Simulation summary

Within LDA, HfV3Ga2N2 (P3m1) is found to have an average DOS within approximately ±0.2 eV of the Fermi level of 0.728 states/eV per atom.

Pd5Au2Cu (I4/mmm) was studied in HSE12 (remark: doubtful), where its average DOS within approximately ±0.2 eV of the Fermi level equals 0.454 states/eV per atom.

Within WC, Pd2Ag2Al (I4/mmm) (+4.5% shear strain between [100] and [001]) is found to have an average DOS within approximately ±0.2 eV of the Fermi level of 0.293 states/eV per atom, an energy relative to the unstrained structure of 7.833 meV atom⁻¹ and a τ_shear of 3.729 GPa.

Within OFR2, Sc4TiN4 (I4/m) is found to have an average DOS within approximately ±0.2 eV of the Fermi level of 0.409 states/eV per atom.

Within r2SCAN+rVV10, PdCu2Sn2 (P-6m2) is found to have an average DOS within approximately ±0.2 eV of the Fermi level of 0.253 states/eV per atom.

SrMg2In2 (I4/mmm) was studied in r2SCAN+SOC, where its average DOS within approximately ±0.2 eV of the Fermi level equals 0.414 states/eV per atom.

Within r2SCAN+rVV10, Y3Pt2CuAl3 (P-62m) is found to have an average DOS within approximately ±0.2 eV of the Fermi level of 0.571 states/eV per atom.

Within AM05, CoNi2Ga3 (P4/mmm) (at 8 GPa) is found to have an average DOS within approximately ±0.2 eV of the Fermi level of 0.532 states/eV per atom.

SrPdGa (P-6m2) was studied in BLYP, where its average DOS within approximately ±0.2 eV of the Fermi level equals 0.678 states/eV per atom.

CoNi5 (P4/mmm) (-0.8% uniaxial strain along [110]) was studied in r2SCAN, where its average DOS within approximately ±0.2 eV of the Fermi level equals 1.062 states/eV per atom, its spin polarization around the Fermi energy equals -75.81 %, its largest local magnetic moment (spin contribution) equals 1.983 Bohr magnetons, its energy relative to the unstrained structure equals 0.360 meV atom⁻¹ and its σ_uniaxial (tensile > 0) equals -1.268 GPa.

Within r2SCAN, PdNi2Ga (P4/mmm) (+0.8% biaxial strain in the (110) plane) is found to have an average DOS within approximately ±0.2 eV of the Fermi level of 0.621 states/eV per atom, a mean Fermi velocity ⟨vF⟩ of 3.060 10⁵ m/s, a spin polarization around the Fermi energy of -65.01 %, a largest local magnetic moment (spin contribution) of 0.487 Bohr magnetons, an energy relative to the unstrained structure of 1.661 meV atom⁻¹ and a mean in-plane normal stress in the tension-positive convention of 2.639 GPa.

Within BLYP, Sc2Co (I4/mcm) is found to have an average DOS within approximately ±0.2 eV of the Fermi level of 1.378 states/eV per atom.